DFT results

When the (10-14) surface of In3TeSe3 in R-3 (ending in Se over In) is calculated with r²SCAN+rVV10, the half the trace of the surface stress tensor (tensile positive) is 0.3 N/m. We ran r2SCAN on the (0 0 1) face of LaRuSi in P4/nmm (La-terminated, with Si beneath) and found that its half the trace of the surface stress tensor (tensile positive) is 0.6 N/m. We ran r²SCAN+rVV10 on the (1 1 0) face of ordered Mg₀.₅Zn₀.₅Te in I-42d (Te-terminated, with MgZn beneath) and found that its half the trace of the surface stress tensor (tensile positive) is 0.3 N/m. When the (0 1 0) face of Sr₂ZnBi₂ in Ibam (Sr-terminated, with Bi beneath) is calculated with r²SCAN+rVV10, the half the trace of the surface stress tensor (tensile positive) is 0.5 N/m. When the (0 0 1) face of Ba₂SnTe₅ in Pnma (terminated by 2 Te, with Sn beneath) is calculated with r²SCAN+rVV10, the half the trace of the surface stress tensor (tensile positive) is 0.4 N/m. When the (0 1 0) face of orthorhombic Ti₃Sn (Sn-terminated, with Ti beneath) is calculated with r2SCAN, the half the trace of the surface stress tensor (tensile positive) is 1.1 N/m. We ran r2SCAN on the (20-1) surface of Ge3Se4 in C2/m (ending in Se over Ge) and found that its half the trace of the surface stress tensor (tensile positive) is -0.1 N/m. We ran r2SCAN on the (10-10) face of CrN₂ in P6₃/mmc (Cr-terminated, with 4 N beneath) and found that its half the trace of the surface stress tensor (tensile positive) is 0.0 N/m. When the (11-20) face of Mn₃SbTe₃ in P6₃/m (terminated by half a plane of Sb, with Mn beneath) is calculated with r²SCAN+rVV10, the half the trace of the surface stress tensor (tensile positive) is 1.1 N/m. When the (1 0 0) face of Ba₂O in P4/nmm (Ba₂O-terminated, with Ba₂O beneath) is calculated with r²SCAN+rVV10, the half the trace of the surface stress tensor (tensile positive) is 0.8 N/m. When the (1 0 0) face of 2-MnP₄ in P-1 (P-terminated, with P and P beneath) is calculated with r2SCAN, the half the trace of the surface stress tensor (tensile positive) is 3.0 N/m. We ran r2SCAN on the (2 0 -1) face of Ta₁₂O₂₉ in C2/m (terminated by O (out of TaO), with Ta (out of TaO₂), 2 O (out of TaO₂), Ta (out of TaO) and 2 O beneath) and found that its half the trace of the surface stress tensor (tensile positive) is 4.1 N/m. When the (1 0 0) face of MgRu₂Ga₂ in P4/mbm (terminated by half a plane of Mg, with Ga beneath) is calculated with r2SCAN, the half the trace of the surface stress tensor (tensile positive) is 1.5 N/m. We ran r2SCAN on the (0 0 1) face of Y₂Sc₃Rh₂ in C2/m (Sc-terminated, with Rh beneath) and found that its half the trace of the surface stress tensor (tensile positive) is 0.5 N/m. We ran r2SCAN on the (010) surface of Ag2W2O7 in P-1 (ending in half a plane of O over O) and found that its half the trace of the surface stress tensor (tensile positive) is 1.0 N/m. We ran r2SCAN on the (10-11) face of ZnRhF₆ in R-3 (terminated by half a plane of Zn, with F beneath) and found that its half the trace of the surface stress tensor (tensile positive) is -0.9 N/m. When the (1 0 1) face of CuS₂ in Pnnm (S-terminated, with Cu beneath) is calculated with r2SCAN, the half the trace of the surface stress tensor (tensile positive) is 2.2 N/m. When the (5 1 -2) face of AsTeSe in C2/m (terminated by As (out of AsTeSe), with TeSe (out of AsTeSe) and AsTeSe beneath) is calculated with r²SCAN+rVV10, the half the trace of the surface stress tensor (tensile positive) is 0.2 N/m. When the (2 1 0) face of ZrCrP in Pnma (P-terminated, with Zr beneath) is calculated with r2SCAN, the half the trace of the surface stress tensor (tensile positive) is 1.4 N/m. When the (0 1 1) face of Sc₂TeS₂ in Immm (S-terminated, with Sc beneath) is calculated with r²SCAN+rVV10, the half the trace of the surface stress tensor (tensile positive) is 0.3 N/m. We ran r²SCAN+rVV10 on the (1 1 1) face of KHgSbS₃ in C2/c (S-terminated, with Hg beneath) and found that its half the trace of the surface stress tensor (tensile positive) is 0.3 N/m. When the (1 1 -1) face of UH₈C₁₄O₆ in C2/m (terminated by H (out of H₂C₂), with O, H, C, HC₂ (out of H₂C₂) and C beneath) is calculated with r²SCAN+rVV10, the half the trace of the surface stress tensor (tensile positive) is 0.1 N/m. We ran r2SCAN on the (110) surface of PdGa5 in I4/mcm (ending in half a plane of Ga over Ga) and found that its half the trace of the surface stress tensor (tensile positive) is 1.6 N/m. When the (3 1 0) face of Cu₂Ru₃O₈ in C2/m (O-terminated, with RuO beneath) is calculated with r2SCAN, the half the trace of the surface stress tensor (tensile positive) is 0.2 N/m. When the (1 0 0) face of Ag₂GeSe₂S in Cmc2₁ (Se-terminated, with Ag beneath) is calculated with r²SCAN+rVV10, the half the trace of the surface stress tensor (tensile positive) is 0.4 N/m. When the (1 1 1) face of Sr₂Rh in Fm-3m (Sr-terminated, with Rh beneath) is calculated with r2SCAN, the half the trace of the surface stress tensor (tensile positive) is 1.8 N/m. We ran r2SCAN on the (1 0 1) face of W₂C in Pnnm (W-terminated, with C beneath) and found that its half the trace of the surface stress tensor (tensile positive) is 1.6 N/m. We ran r2SCAN on the (0 0 1) face of InAsO₄·H₂O in P-1 (O-terminated, with O and InH beneath) and found that its half the trace of the surface stress tensor (tensile positive) is 1.1 N/m. We ran r2SCAN on the (0001) face of RuNb₃S₆ in P6₃22 (terminated by half a plane of Ru, with 3 S beneath) and found that its half the trace of the surface stress tensor (tensile positive) is -0.4 N/m. When the (0 1 -2) face of C₇H₇NO₅U in P-1 (terminated by H (out of O₂H₃), with O₂H₂ (out of O₂H₃) and C beneath) is calculated with r²SCAN+rVV10, the half the trace of the surface stress tensor (tensile positive) is 0.1 N/m. When the (001) surface of CaB2C2 in I4/mcm (ending in half a plane of Ca over B2C2) is calculated with r2SCAN, the half the trace of the surface stress tensor (tensile positive) is -0.5 N/m. We ran r²SCAN+rVV10 on the (0 1 0) face of Ba₂MgAs₂ in Cmc2₁ (Ba-terminated, with As beneath) and found that its half the trace of the surface stress tensor (tensile positive) is -0.4 N/m.